Computed values

Formula & Space group & System & Method & Remark & Result & experiment \\
\hline
IrMo3 & #223 & (3 1 0) facet & PBEsol & - & γ_surf 3.21 J m-2 & - \\
Nb2YN4 & #63 & - & r2SCAN & - & compression modulus 255 GPa & - \\
Ba3Y2Cu2PtO10 & C2/m & - & r2SCAN+U & - & compression modulus 117 GPa & - \\
Li3Hf2Zr2Ni4In3Pb & Cm & - & HSE06 & - & calculated Eg^dir 0.63 eV; mass density 9.11 g/cc; energy relative to the most stable decomposition products 44 meV atom⁻¹ & - \\
InCdMgAsSe2 & #160 & - & TASK & - & TASK-calculated energy separation between the lowest direct gap and the fundamental gap 0.00 eV & - \\
chalcopyrite copper aluminum disulfide & #122 & (1 1 0) facet & r2SCAN & - & γ_surf 0.64 J m-2 & - \\
Be2CuNi & #225 & spin-orbit: if heavy & phonons alone in r2SCAN, at 300 K & - & phonon-limited electrical resistivity at 300 K 5.33 μΩ·cm; conduction-electron mean free path at 300 K calculated with r2SCAN plus any correction for spin-orbit interaction 11.9 nm & - \\
Au5Sn & R32 & - & linear response in r2SCAN & - & r2SCAN electron-phonon coupling strength 0.58 & - \\
Ti2CN & R-3m & gap: HSE06, wavelength: 220, period: 114, width: 34, height: 171 & r2SCAN, with independent particles & - & n (film, λ = 220 nm) 2.48; film extinction coefficient at 220 nm 2.17 & - \\
AlIn4LiSe3S5 & #160 & - & r2SCAN+rVV10 & - & elastic shear modulus 25 GPa; E 66 GPa & - \\
NiPd3Cu3H3 & I4mm & - & r2SCAN+rVV10 & - & volume per atom 9.6 Å³ per atom & - \\
Be2B2O5 & #36 & - & DD-r2SCANH & - & bandgap difference (lowest direct − fundamental, DD-r2SCANH) 0.00 eV & - \\
pyrochlore scandium disilicate & - & - & HSE06 & - & calculated energy band gap 5.70 eV & - \\
Ti2Mg4O3N3 & #164 & - & r2SCAN & - & width of the spectral range with hyperbolic behavior 0.69 eV; CIELAB chroma 8; lightness L* 49; a* 3; b* component in CIE L*a*b* color space 8; lowest plasma energy ħω_p over all polarisations 0.02 eV & - \\
W8MgLa4O27 & #165 & - & r2SCAN & the magnetic order is undecided & magnetic moment per atom 0.03 μ_B/atom & - \\
Sr2CdP2 & Cmc21 & - & r2SCAN & - & elastic shear modulus 30 GPa; E 75 GPa & - \\
Ga2MgGeN4 & #31 & - & r2SCAN, from the elastic constants & - & polycrystalline longitudinal sound velocity 7.75 km/s; polycrystalline transverse sound velocity 4.40 km/s; ΘD (elastic) 644 K & - \\
V2NbTaLa2Sr2O12 & #7 & gap: own, wavelength: 589, thickness: 30 & r2SCAN+U with independent particles and r2SCAN+U's gap, at long wavelengths & - & zero-frequency IPA refractive index n(0) 2.58; Δn(ω→0) in the IPA 0.044 & - \\
Zr3LiN4 & #221 & - & r2SCAN & - & volume per atom 11.4 Å³ per atom & - \\
AlCdGe3Si3AsS & #160 & - & HSEsol & - & calculated energy band gap 1.01 eV & - \\
Ag2Bi4WO10 & Pc & (010) surface & r2SCAN+rVV10 & - & γ_surf 0.98 J m-2 & - \\
BaNa2S4 & #140 & - & HSE06 & - & calculated energy band gap 2.51 eV & - \\
sodium metaborate & #122 & - & HSE06 & - & ΔEf -2.25 eV atom⁻¹ & NaBO2 (R-3c): formation enthalpy = -975.7 kJ/mol (298 K) \\
CdNa2Br4 & #65 & - & r2SCAN+rVV10 & - & compression modulus 18 GPa & - \\
ScAuO2 & #166 & - & HSE06 & - & ΔEf -2.32 eV atom⁻¹ & - \\
Cu2BN & P-3m1 & - & r2SCAN & - & elastic shear modulus 57 GPa; E 141 GPa & - \\
Heusler AlVFe2 & - & - & r2SCAN & - & volume per atom 11.3 Å³ per atom & - \\
ordered Sn0.5Ge0.5S & #11 & - & r2SCAN+rVV10 & - & volume per atom 22.9 Å³ per atom & - \\
GaNi11Ge4Si2O24 & #164 & (10-10) facet & r2SCAN & - & work function Φ 4.40 eV & - \\
CoTa4Ge & #124 & - & r2SCAN & - & elastic shear modulus 130 GPa; E 327 GPa & - \\
tin diselenide & #122 & - & r2SCANh & - & calculated Eg^dir 2.29 eV; mass density 4.73 g/cc; energy relative to the most stable decomposition products 29 meV atom⁻¹ & SnSe2 (CdI2 type, P-3m1): smallest direct gap = 1.62 eV (single crystal, 300 K, forbidden direct transitions, optical absorption edge); SnSe2 (trigonal, P-3m1): density = 6.01 g/cm³ \\
Fe2V3SiN & #227 & - & r2SCAN & - & elastic shear modulus 144 GPa; E 355 GPa & - \\